Simulation summary

Q: What does r2SCAN+rVV10 give for Pb2As3O6Cl (Pnma)?
A: The Vzz(Cl) is -1.72 ×10²¹ V/m², the asymmetry parameter of the electric field gradient at Cl is 0.80, the Cl quadrupolar coupling magnitude is 3.40 MHz and the Cl NQR frequency ν_NQR (highest line) is 1.87 MHz.

Q: What does r2SCAN give for sodium scandium indium oxide (Na3Sc2InO6) (C2/m)?
A: The Vzz(Sc) is 1.96 ×10²¹ V/m², the asymmetry parameter of the electric field gradient at Sc is 0.03, the Sc quadrupolar coupling magnitude is 10.4 MHz, the Sc NQR frequency ν_NQR (highest line) is 2.23 MHz, the Vzz(In) is 5.19 ×10²¹ V/m² and the asymmetry parameter of the electric field gradient at In is 0.05.

Q: What does r2SCAN give for lanthanum gold oxide (LaAuO2) (R-3m)?
A: The Vzz(La) is 27.3 ×10²¹ V/m², the asymmetry parameter of the electric field gradient at La is 0.00, the La quadrupolar coupling magnitude is 136 MHz, the La NQR frequency ν_NQR (highest line) is 29.1 MHz, the Vzz(O) is 9.46 ×10²¹ V/m² and the asymmetry parameter of the electric field gradient at O is 0.00.

Task: estimate the r2SCAN result for Mg4PdGa (I422).
Answer: Vzz(Mg) -1.27 ×10²¹ V/m², asymmetry parameter of the electric field gradient at Mg 0.89, Mg quadrupolar coupling magnitude 6.11 MHz, Mg NQR frequency ν_NQR (highest line) 1.65 MHz, Vzz(Pd) -3.11 ×10²¹ V/m² and asymmetry parameter of the electric field gradient at Pd 0.00

Q: What does r2SCAN give for AgRuO4F (C2/m)?
A: The Vzz(Ag) is 4.68 ×10²¹ V/m², the asymmetry parameter of the electric field gradient at Ag is 0.26, the Vzz(Ru) is -4.89 ×10²¹ V/m², the asymmetry parameter of the electric field gradient at Ru is 0.02, the Ru quadrupolar coupling magnitude is 54.3 MHz and the Ru NQR frequency ν_NQR (highest line) is 16.3 MHz.

Q: What does r2SCAN give for CaY2Ag6 intermetallic (P6/mmm)?
A: The Vzz(Ag) is 9.99 ×10²¹ V/m² and the asymmetry parameter of the electric field gradient at Ag is 0.63.

Q: What does r2SCAN+rVV10 give for Ba7AsS5 (Cmcm)?
A: The Vzz(As) is -8.67 ×10²¹ V/m², the asymmetry parameter of the electric field gradient at As is 0.62, the As quadrupolar coupling magnitude is 65.2 MHz and the As NQR frequency ν_NQR (highest line) is 34.6 MHz.

Task: estimate the r2SCAN result for scandium ruthenium antimonide (ScRuSb) (P-62m).
Answer: Vzz(Sc) -1.21 ×10²¹ V/m², asymmetry parameter of the electric field gradient at Sc 0.64, Sc quadrupolar coupling magnitude 6.41 MHz, Sc NQR frequency ν_NQR (highest line) 1.31 MHz, Vzz(Ru) -1.37 ×10²¹ V/m² and asymmetry parameter of the electric field gradient at Ru 0.65

Task: estimate the r2SCAN+rVV10 result for Cs2ThI2Br4 (I4/mmm).
Answer: Vzz(Br) 2.08 ×10²¹ V/m², asymmetry parameter of the electric field gradient at Br 0.38, Br quadrupolar coupling magnitude 15.5 MHz and Br NQR frequency ν_NQR (highest line) 7.94 MHz

Task: estimate the r2SCAN+U+rVV10 result for Cs3K3MnCl8 (R-3m).
Answer: Vzz(Cs) -11.1 ×10²¹ V/m², asymmetry parameter of the electric field gradient at Cs 0.42, Cs quadrupolar coupling magnitude 0.922 MHz, Cs NQR frequency ν_NQR (highest line) 0.194 MHz, Vzz(K) 1.70 ×10²¹ V/m² and asymmetry parameter of the electric field gradient at K 0.36

Task: estimate the r2SCAN result for strontium rhodium indium nitride (Sr2RhInN) (P4/mmm).
Answer: Vzz(Sr) -7.31 ×10²¹ V/m², asymmetry parameter of the electric field gradient at Sr 0.43, Sr quadrupolar coupling magnitude 53.9 MHz, Sr NQR frequency ν_NQR (highest line) 8.85 MHz, Vzz(Rh) -10.8 ×10²¹ V/m² and asymmetry parameter of the electric field gradient at Rh 0.00

Task: estimate the r2SCAN+rVV10 result for KB5O7(OH)2·H2O (P21/c).
Answer: Vzz(K) 1.03 ×10²¹ V/m², asymmetry parameter of the electric field gradient at K 0.27, K quadrupolar coupling magnitude 1.50 MHz and K NQR frequency ν_NQR (highest line) 0.761 MHz

Task: estimate the r2SCAN result for ZrNiAl4 intermetallic (Cmcm).
Answer: Vzz(Zr) 5.59 ×10²¹ V/m², asymmetry parameter of the electric field gradient at Zr 0.50, Zr quadrupolar coupling magnitude 23.8 MHz, Zr NQR frequency ν_NQR (highest line) 6.84 MHz, Vzz(Ni) 2.60 ×10²¹ V/m² and asymmetry parameter of the electric field gradient at Ni 0.92

Task: estimate the r2SCAN result for TaMn12 intermetallic (Fmm2).
Answer: Vzz(Ta) 3.91 ×10²¹ V/m², asymmetry parameter of the electric field gradient at Ta 0.65, Ta quadrupolar coupling magnitude 300 MHz and Ta NQR frequency ν_NQR (highest line) 61.4 MHz

Task: estimate the r2SCAN result for strontium palladium arsenide (SrPdAs) (P63/mmc).
Answer: Vzz(Sr) -2.01 ×10²¹ V/m², asymmetry parameter of the electric field gradient at Sr 0.00, Sr quadrupolar coupling magnitude 14.8 MHz, Sr NQR frequency ν_NQR (highest line) 2.47 MHz, Vzz(As) -11.9 ×10²¹ V/m² and asymmetry parameter of the electric field gradient at As 0.00

Q: What does r2SCAN give for La2Ni2Pd5In intermetallic (P4/mbm)?
A: The Vzz(La) is 2.31 ×10²¹ V/m², the asymmetry parameter of the electric field gradient at La is 0.96, the La quadrupolar coupling magnitude is 11.5 MHz, the La NQR frequency ν_NQR (highest line) is 2.22 MHz, the Vzz(Ni) is -6.24 ×10²¹ V/m² and the asymmetry parameter of the electric field gradient at Ni is 0.70.

Q: What does r2SCAN+rVV10 give for silver titanium telluride (Ag3TiTe4) (P-43m)?
A: The Vzz(Ag) is -4.06 ×10²¹ V/m², the asymmetry parameter of the electric field gradient at Ag is 0.00, the Vzz(Ti) is 0.00 ×10²¹ V/m², the Vzz(Te) is -18.8 ×10²¹ V/m² and the asymmetry parameter of the electric field gradient at Te is 0.00.

Q: What does r2SCAN+rVV10 give for KGe3AsP2 (Pmc21)?
A: The Vzz(K) is -2.28 ×10²¹ V/m², the asymmetry parameter of the electric field gradient at K is 0.62, the K quadrupolar coupling magnitude is 3.32 MHz, the K NQR frequency ν_NQR (highest line) is 1.76 MHz, the Vzz(As) is -7.23 ×10²¹ V/m² and the asymmetry parameter of the electric field gradient at As is 0.46.

Task: estimate the r2SCAN result for Cr2CoRh intermetallic (I4/mmm).
Answer: Vzz(Cr) -1.58 ×10²¹ V/m², asymmetry parameter of the electric field gradient at Cr 0.42, Cr quadrupolar coupling magnitude 5.74 MHz, Cr NQR frequency ν_NQR (highest line) 2.96 MHz, Vzz(Co) 7.07 ×10²¹ V/m² and asymmetry parameter of the electric field gradient at Co 0.32

Task: estimate the r2SCAN result for CeMnAsO (P4/nmm).
Answer: Vzz(Mn) 1.90 ×10²¹ V/m², asymmetry parameter of the electric field gradient at Mn 0.34, Mn quadrupolar coupling magnitude 15.1 MHz, Mn NQR frequency ν_NQR (highest line) 4.44 MHz, Vzz(As) -2.90 ×10²¹ V/m² and asymmetry parameter of the electric field gradient at As 0.14

Task: estimate the r2SCAN result for BaAu2Si2 (Fddd).
Answer: Vzz(Ba) -0.52 ×10²¹ V/m², asymmetry parameter of the electric field gradient at Ba 0.79, Ba quadrupolar coupling magnitude 2.99 MHz, Ba NQR frequency ν_NQR (highest line) 1.64 MHz, Vzz(Si) 3.39 ×10²¹ V/m² and asymmetry parameter of the electric field gradient at Si 0.92

Q: What does r2SCAN give for ordered TiMnRhGa0.5Al0.5 (P-4m2)?
A: The Vzz(Mn) is 0.131 ×10²¹ V/m², the asymmetry parameter of the electric field gradient at Mn is 0.51, the Mn quadrupolar coupling magnitude is 1.04 MHz, the Mn NQR frequency ν_NQR (highest line) is 0.299 MHz, the Vzz(Rh) is -0.84 ×10²¹ V/m² and the asymmetry parameter of the electric field gradient at Rh is 0.42.

Q: What does r2SCAN+rVV10 give for aluminum tin telluride (Al2SnTe) (I-42d)?
A: The Vzz(Te) is 0.93 ×10²¹ V/m² and the asymmetry parameter of the electric field gradient at Te is 0.00.

Q: What does r2SCAN give for NpSn3 (Pm-3m)?
A: The Vzz(Sn) is 17.8 ×10²¹ V/m² and the asymmetry parameter of the electric field gradient at Sn is 0.15.

Q: What does r2SCAN+U give for beta-MnTe2O5?
A: The Vzz(Mn) is -1.62 ×10²¹ V/m², the asymmetry parameter of the electric field gradient at Mn is 0.18, the Mn quadrupolar coupling magnitude is 12.9 MHz, the Mn NQR frequency ν_NQR (highest line) is 3.85 MHz, the Vzz(Te) is -48.3 ×10²¹ V/m² and the asymmetry parameter of the electric field gradient at Te is 0.54.

Q: What does r2SCAN give for TaNbVRu intermetallic (P4mm)?
A: The Vzz(Ta) is -1.00 ×10²¹ V/m², the asymmetry parameter of the electric field gradient at Ta is 0.00, the Ta quadrupolar coupling magnitude is 77.0 MHz, the Ta NQR frequency ν_NQR (highest line) is 16.5 MHz, the Vzz(Nb) is -0.49 ×10²¹ V/m² and the asymmetry parameter of the electric field gradient at Nb is 0.00.

Q: What does r2SCAN give for Ba(BrO3)2 (Fdd2)?
A: The Vzz(Ba) is 5.85 ×10²¹ V/m², the asymmetry parameter of the electric field gradient at Ba is 0.03, the Ba quadrupolar coupling magnitude is 33.4 MHz, the Ba NQR frequency ν_NQR (highest line) is 16.7 MHz, the Vzz(Br) is -45.3 ×10²¹ V/m² and the asymmetry parameter of the electric field gradient at Br is 0.04.

Task: estimate the r2SCAN result for BaLuSi4N7 (P63mc).
Answer: Vzz(Ba) -0.174 ×10²¹ V/m², asymmetry parameter of the electric field gradient at Ba 0.00, Ba quadrupolar coupling magnitude 0.995 MHz, Ba NQR frequency ν_NQR (highest line) 0.498 MHz, Vzz(Lu) -2.41 ×10²¹ V/m² and asymmetry parameter of the electric field gradient at Lu 0.00

Task: estimate the r2SCAN result for ZrNi9Sn2 (P4/mmm).
Answer: Vzz(Zr) 2.31 ×10²¹ V/m², asymmetry parameter of the electric field gradient at Zr 0.00, Zr quadrupolar coupling magnitude 9.83 MHz, Zr NQR frequency ν_NQR (highest line) 2.95 MHz, Vzz(Sn) 0.44 ×10²¹ V/m² and asymmetry parameter of the electric field gradient at Sn 0.00

Q: What does r2SCAN give for scandium tantalum boride (ScTaB4) (Immm)?
A: The Vzz(Sc) is 1.94 ×10²¹ V/m², the asymmetry parameter of the electric field gradient at Sc is 0.22, the Sc quadrupolar coupling magnitude is 10.3 MHz, the Sc NQR frequency ν_NQR (highest line) is 2.20 MHz, the Vzz(Ta) is 9.61 ×10²¹ V/m² and the asymmetry parameter of the electric field gradient at Ta is 0.35.

Task: estimate the r2SCAN result for ytterbium yttrium sulfide (YbY2S4) (I-42d).
Answer: Vzz(Y) 6.91 ×10²¹ V/m², asymmetry parameter of the electric field gradient at Y 0.22, Vzz(S) 1.62 ×10²¹ V/m², asymmetry parameter of the electric field gradient at S 0.65, S quadrupolar coupling magnitude 2.72 MHz and S NQR frequency ν_NQR (highest line) 1.45 MHz

Task: estimate the r2SCAN result for thorium ruthenium silicide (ThRuSi3) (I4mm).
Answer: Vzz(Th) 6.21 ×10²¹ V/m², asymmetry parameter of the electric field gradient at Th 0.00, Th quadrupolar coupling magnitude 467 MHz, Th NQR frequency ν_NQR (highest line) 140 MHz, Vzz(Ru) -5.36 ×10²¹ V/m² and asymmetry parameter of the electric field gradient at Ru 0.00